Computed values

* Mg₂Au₃Sb (P-3m1, trigonal): PET-MAD-S 1.6 (machine-learned potential) stiffness matrix element C44 14.67 GPa, Poisson's ratio (Hill) 0.426, polycrystalline longitudinal sound velocity 2.866 km/s, polycrystalline transverse sound velocity 1.030 km/s, θD from elastic constants 129.6 K
* CdHgZn₄Te₆ (P3m1, trigonal): PET-OMat-S+D3(BJ) (machine-learned potential) volume 30.4 A^3/atom
* α-tin, (111) plane strained biaxially by +1%: r2SCAN density of electronic states g(E) within roughly 0.2 eV on either side of the Fermi level 0.039 states/eV per atom, strain-induced change in total energy 2.009 meV atom⁻¹, mean in-plane stress (negative in compression) 0.882 GPa
* zinc-blende beryllium selenide, (110) plane strained biaxially by -0.8%: DD-RSH-CAM computed minimum direct energy gap 5.859 eV [lab value: unstrained BeSe (zincblende, F-43m): smallest direct gap = 5.5 eV (direct gap at zone centre)]
* MnFeIrSn (Pmmm): MACE-MPA-0 (machine-learned potential) isotropic shear modulus μ (Hill approximation) 61.34 GPa, VRH-averaged elastic modulus E 163.1 GPa, Poisson's ratio (Hill) 0.329, polycrystalline longitudinal sound velocity 4.545 km/s, polycrystalline transverse sound velocity 2.292 km/s, θD from elastic constants 310.3 K
* Hf₂Ga (I4/mmm, tetragonal): rSCAN (remark: doubtful: it includes the strain energy of another functional's geometry) ΔEf -0.37 eV/atom
* tiemannite (mercury selenide), (110) plane strained biaxially by -2%: PBEsol+D3 lowest q = 0 optical phonon frequency ν_opt (minus sign if imaginary) 139.1 cm^-1
* Mg₃Sc (P6₃/mmc, hexagonal): PBEsol density of electronic states g(E) within roughly 0.2 eV on either side of the Fermi level 0.956 states/eV per atom
* TiCuZnAl (Pmmm, orthorhombic), at the lattice parameters of TiAuZnAl: MS2 density of electronic states g(E) within roughly 0.2 eV on either side of the Fermi level 0.733 states/eV per atom, Fermi velocity averaged over the Fermi surface 3.635 10⁵ m/s
* BaCdIn3 (I-4m2), -1% uniaxial strain along [100]: PET-MAD-S 1.6 (machine-learned potential) (remark: without LO-TO splitting) ω_max(Γ) 159 cm^-1
* TaNb₂Ge₆ (C222, orthorhombic): r2SCAN ΔEf -0.29 eV/atom
* ScHf₂B₆ (P6/mmm, hexagonal): LDA density of electronic states g(E) within roughly 0.2 eV on either side of the Fermi level 0.166 states/eV per atom
* LuScS₂BrCl (Pmm2, orthorhombic): r2SCAN+D3(BJ) volume 25.3 A^3/atom
* ordered Cd₀.₄Hg₀.₆Te (R3m, rhombohedral), (0001) plane strained biaxially by -3%: SevenNet-l3i5 (machine-learned potential) strain-induced change in total energy 13.45 meV atom⁻¹, mean in-plane stress (negative in compression) -2.018 GPa
* AlIn₃P₃As (Pm, monoclinic): r2SCAN bulk modulus B 70 GPa
* ZrNbGaC (P-6m2, hexagonal): r2SCAN bulk resistivity at room temperature 51.0 μΩ cm